Simulation summary

We ran r²SCAN on ZrNiSi in P6<sub>3</sub>mc and found that its enthalpy of formation is -0.90 eV per atom.